Computed values

NiZn2Al (P63/mmc) by vdW-DF-cx (remark: doubtful: it includes the strain energy of another functional's geometry) => energy of formation -0.3 eV/atom
Cu5AgW2Ti2 (No. 99) by r²SCAN => energy of formation 0.1 eV/atom
NiCo5Ir (No. 63) by HSE06 (remark: doubtful: it includes the strain energy of another functional's geometry) => energy of formation -0.1 eV/atom
MnTi2F9 (No. 164) by WC (remark: doubtful: it includes the strain energy of another functional's geometry) => energy of formation -3.1 eV/atom
RuRh2Ga3 (P4/mmm) by MACE-MPA-0 (machine-learned potential) => energy of formation -0.6 eV/atom
MnCa3N3 (No. 63) by AM05 (remark: not the ground state; doubtful: it includes the strain energy of another functional's geometry) => energy of formation -1.1 eV/atom
Pt2Cu2Zn (R-3m) by PBEsol => energy of formation -0.1 eV/atom
TiScGeN (No. 164) by r²SCAN => energy of formation -1.4 eV/atom
AgWZr2 (No. 123) by r²SCAN => energy of formation 0.0 eV/atom
HfTi5 (No. 38) by PBEsol => energy of formation 0.0 eV/atom
Fe3Co6Ni2Pd4 (Cm), Cm order with 33% unlike pairs by r²SCAN (remark: doubtful: it includes the strain energy of another functional's geometry) => energy of formation 0.1 eV/atom
BaCaCu4O6 (P21/m) by r²SCAN => energy of formation -1.5 eV/atom